Calculations on Bi3 In4 O8 Sb1 [R$\bar{3}$m, rhombohedral] with DFT (LDA) (remark: doubtful: it includes the strain energy of another functional's geometry) yield an E$_{form}$ of -1.49 eV per atom. Calculations on U$_{2}$RuC$_{2}$ (uranium ruthenium carbide) [I4/mmm, tetragonal] with DFT (LDA) yield an E$_{form}$ of -0.15 eV per atom. Calculations on Pt$_{8}$Ag$_{3}$PdGe$_{4}$ (platinum silver palladium germanide) [Cm, monoclinic] with DFT (r2SCAN) yield an E$_{form}$ of -0.21 eV per atom. Calculations on intermetallic CrAl$_{2}$ [I4$_{1}$/amd, tetragonal] with DFT (r2SCAN) yield an E$_{form}$ of -0.12 eV per atom. With DFT-PBEsol, we obtain for CdHfTiO$_{5}$ (cadmium hafnium titanium oxide) [Cmc2$_{1}$, orthorhombic] an E$_{form}$ of -2.79 eV per atom. Calculations on Ce4Cu3PtIn2 [Amm2] with DFT-PBEsol yield an E$_{form}$ of -0.39 eV per atom. Calculations on LiTaO2 [P63/mmc] with DFT (r2SCAN) yield an E$_{form}$ of -2.62 eV per atom. With DFT-PBEsol, we obtain for Ca9Te2SeC9 [P-62m] an E$_{form}$ of -0.51 eV per atom. Calculations on YPd4Ga8 [I4/mmm] with DFT-PBEsol yield an E$_{form}$ of -0.59 eV per atom. With DFT (LDA), we obtain for As1 Cl1 Se1 [P6$_{3}$mc, hexagonal] an E$_{form}$ of -0.48 eV per atom. With DFT-PBEsol, we obtain for Ga3 P1 Sb2 [P3m1, trigonal] an E$_{form}$ of -0.15 eV per atom. With PET-OMat-S (machine-learned potential), we obtain for intermetallic Ru$_{2}$Co$_{3}$Ni$_{5}$Ag$_{6}$ [P1, triclinic] an E$_{form}$ of 0.31 eV per atom. Calculations on MgZrN2 [Pnma] with optB86b-vdW (remark: doubtful: it includes the strain energy of another functional's geometry) yield an E$_{form}$ of -1.54 eV per atom. With SevenNet-0 (machine-learned potential), we obtain for ScIrO$_{4}$ (scandium iridium oxide) [P2$_{1}$/c, monoclinic] an E$_{form}$ of -1.90 eV per atom. Calculations on intermetallic NiCuAl$_{2}$ [Fm$\bar{3}$m, cubic] with r2SCAN+rVV10 yield an E$_{form}$ of -0.46 eV per atom. With PBEsol+D3, we obtain for a two-dimensional (2D) nanosheet of Zn$_{2}$In$_{2}$S$_{5}$ (zinc indium sulfide) [R3m, rhombohedral] (layer number N = 1) (remark: doubtful: it includes the strain energy of another functional's geometry) an E$_{form}$ of -0.59 eV per atom. Calculations on BaSrTl2I6 [R3] with SevenNet-l3i5 (machine-learned potential) yield an E$_{form}$ of -1.43 eV per atom. With r2SCAN+rVV10, we obtain for intermetallic CrRh [Cmmm, orthorhombic] an E$_{form}$ of 0.07 eV per atom. Calculations on Rb2Au6SnSi [R3m] with DFT (r2SCAN) yield an E$_{form}$ of -0.29 eV per atom. With DFT (r2SCAN), we obtain for intermetallic VMn$_{2}$Zn [P4/mmm, tetragonal] (remark: doubtful) an E$_{form}$ of -0.21 eV per atom. With hybrid DFT (HSE06), we obtain for Ag4CoIr3Te8 [R-3m] (remark: doubtful: it includes the strain energy of another functional's geometry) an E$_{form}$ of -0.26 eV per atom. Calculations on intermetallic Rh$_{5}$Cu [C2/m, monoclinic] with PET-OMAD-S (machine-learned potential) yield an E$_{form}$ of 0.05 eV per atom. With r2SCAN+D3(BJ), we obtain for ordered HfS$_{1.6}$Se$_{0.4}$ [C2/m, monoclinic] an E$_{form}$ of -1.82 eV per atom. With DFT (r2SCAN), we obtain for intermetallic HfPd$_{5}$In$_{4}$ [P4/mmm, tetragonal] an E$_{form}$ of -0.61 eV per atom.